Computed values

Formula & Case & Method & Remark & Result \\
\hline
InAs (F-43m) at a substitutional Al doping level of 5.6×10²⁰ cm⁻³ (In-site dopant fraction x = 3.12%) & neutral dopants in a periodic supercell, lattice constants fixed at the undoped r2SCAN+rVV10 values, without SOC & LAK on r²SCAN geometries & not checked against measurements & dopant scattering strength for electrons 1.27 eV from the band edge at scattering vector 0.90 Å⁻¹, as rms matrix element times cell volume 40 eV Å³ \\
GaN(10-10), with one F on each top Ga and one H on each top N & Mo atom (in Cl2MoO2; bonded to 2 O and 2 Cl, and to 2 F of the surface) of reacted MoO2Cl2 (turned into Cl2FMoO2 (with F from the slab, on F and Ga)), surface coverage 1.01 nm⁻² & PBEsol ΔSCF on r²SCAN+rVV10 geometries & not checked against measurements; other products may be lower; less sure, as electrons probably drifted into a level that the hole pulls down; less sure for a transition metal in a compound & Mo 3d5/2 BE shift relative to gas-phase MoO2Cl2 (Mo bonded to 2 O and 2 Cl) -0.72 eV \\
indium gallium oxide (amorphous, 2 In per 1 Ga) & O atom (bonded to 3 In and 1 Ga; 3.83 Å from the defect) at an O vacancy (charge +2; the missing O was bonded to 3 In; nearest metals In at 2.3 Å, In at 2.6 Å, Ga at 2.9 Å, In at 3.3 Å and Ga at 3.4 Å) & r2SCAN meta-GGA & not checked against measurements; a learned potential made the glass; without the cell's charged background, about 0.2 eV higher per unit of positive charge; with the core hole its sign may differ & O 1s XPS binding energy shift (initial-state approximation) referenced to the mean of all O sites in the defect-free film 0.08 eV; initial-state oxygen 1s core-electron binding energy minus that of the same atom without the defect 0.04 eV \\
chlorine-passivated germanium (001) surface with 2×1 periodicity & reaction SiH2(g) + Cl* → SiH2Cl* (insertion in a surface bond) at a surface Ge atom, 2.56 nm² slab cell & r²SCAN+rVV10 & other bonds change too & R(Si-Ge) in the transition-state geometry, new bond 2.23 Å; R(Si-Cl) in the transition-state geometry, new bond 2.48 Å; TS bond length of the Ge–Cl bond that is cleaved 2.49 Å; νi(TS), lower bound 229 cm⁻¹ \\